compound  symmetry  case  functional  remark  ionization potential [eV]
In<sub>3</sub>NP<sub>2</sub>  Imm2  (100) face, 7.9 Å thin film  r2SCAN+D3(BJ)-ATM  -  5.44
AgBSe<sub>2</sub>  -  germanium-on-boron substitution in a sheet, on 1 of 8 sublattice sites  r2SCAN+D3(BJ)  -  5.32
CdHgZnS<sub>3</sub>  P2<sub>1</sub>  (100) face, 12.0 Å thin film  HSE  -  6.46
MgPbSnSe<sub>3</sub>  P3m1  (11-20) face, 10.3 Å thin film  revTPSS  -  4.54
CsBr3  Pnma  (001) surface, 14.3 Å film  HSE  -  7.19
BiScTe<sub>3</sub>  R3m  nanosheet, 2L  r2SCAN+D3(BJ)  doubtful  5.45
cesium strontium bromide (CsSrBr<sub>3</sub>)  R-3  (11-20) face, 8.1 Å thin film  GGA-PBEsol  -  6.55
Cs<sub>2</sub>SnBr<sub>4</sub>I<sub>2</sub>  I4/mmm  (101) face, 12.8 Å thin film  r²SCAN  -  6.17
Ca5Se4Te  I4/m  (001) surface, 11.9 Å film  GGA-PBEsol  -  4.76
ScAlCl<sub>6</sub>  R3  nanosheet, 2L  rev-vdW-DF2  -  8.13
barium oxide (BaO)  -  (10-10)-cut slab, thickness: approx. 8 Å  HISS+SOC  -  3.85
Ga2S3  -  Co substituting for Ga (6-fold site) in a sheet, 1 in 16  SG4  -  6.28